formula, space group, case, method, remark, result
TeSeF, P-1, -, rVV10, -, lattice constant a 3.747 Å; lattice constant b 6.056 Å; lattice parameter c 6.861 Å; density 5.470 g/cm3; nearest-neighbor distance averaged over all atoms 2.454 Å; average layer spacing d_avg 5.163 Å
intermetallic ZrGa2Al3, -, "(001) slab, approximately 12 Å thick, indexed in the ordered unit cell, with Ge on the outermost Al sites", HSE06 hybrid DFT, -, average DOS within approximately ±0.2 eV of the Fermi level 0.342 states/eV per atom
ScZrPd4Ga2, P-6m2, "neutral Zr vacancy, 32-atom cell", r2SCAN+SOC, -, average DOS within approximately ±0.4 eV of the Fermi level 0.539 states/eV per atom
Ca8As5P, I-4, "neutral V_{Ca} (site 2 of 2), 28-atom supercell, elemental reference states", HSE06 hybrid DFT, doubtful: it includes the strain energy of another functional's geometry, defect formation energy 1.81 eV
Mo3Te2Se4, Cm, -, r2SCAN+D3(BJ), doubtful, effective mass of electrons 0.59 mₑ
Ca5Pd4Ag, P4/mmm, "(110) surface, 7.4 Å film", DFT (PBEsol), -, vacuum work function 3.26 eV
Ga7AlN5As3, P1, -, WC, -, average DOS within approximately ±0.4 eV of the Fermi level 0.092 states/eV per atom
SrBeSbH(11-20) surface, P3m1, film 8.4 angstroms in thickness, r2SCAN meta-GGA, -, EA 2.94 eV
intermetallic La3Au4Sn2(010) surface, C2/m, film 9.4 angstroms in thickness, r2SCAN+SOC, -, vacuum work function 3.57 eV
GaBP2(11-20) surface, P3m1, film 7.0 angstroms in thickness, MS0, -, EA 4.02 eV
Pb2FeBiO6, C2/m, "(010) surface, 5.7 Å film", r2SCAN+rVV10, not the ground state; doubtful: it includes the strain energy of another functional's geometry, E_surf 0.61 J m⁻²
In2Ga2P3As, R3m, "neutral H interstitial, 48-atom cell", r2SCAN meta-GGA, doubtful, cell spin magnetic moment 0.495 μ_B; largest on-site spin moment 0.030 μ_B